NaSbTe₂ (space group R3̄m, no. 166) was studied in r2SCAN+rVV10, where its average volume per atom equals 31 Å^3/atom.